When the band of the twist of CH2 bonded to C and O (the higher in wavenumber of 2 such; one mode per cell) at the reacting site after the step O-HfCl3* + glycol → O-HfCl2(OCH2CH2OH)* + HCl (earlier: HfCl4 binds at O-H and loses Cl as HCl) on hydroxylated (101) face of α-cristobalite SiO2 with 4.9 OH nm⁻² present as single silanols (1.6 nm² per periodic cell) is calculated with DFT (PBEsol) (remark: not checked against measurements; another conformer than in r2SCAN+rVV10; the product may have lower forms; rough, from few k-points), the infrared intensity per cell, sum of the two in-plane polarizations is 25 km/mol.